DFT results

N at the asymmetric 31° grain boundary (-5 -3 4)/(-3 2 1) in θ-CuAl2, putative ground state, 3.63 solutes/nm²; RPBE (remark: not checked against measurements; the solute changed the boundary's structure); segregation energy from its most stable site in bulk CuAl2 (negative if bound) (mean per solute atom) -0.30 eV